Computed values

Task: estimate the r²SCAN+rVV10 result for SrSn<sub>4</sub>Se<sub>6</sub> (#1).
Answer: elastic modulus c<sub>24</sub> -0.5 GPa, elastic modulus c<sub>25</sub> 1.2 GPa, elastic modulus c<sub>26</sub> 1.6 GPa, elastic modulus c<sub>34</sub> -11.6 GPa, elastic modulus c<sub>35</sub> -0.1 GPa and elastic modulus c<sub>36</sub> 0.1 GPa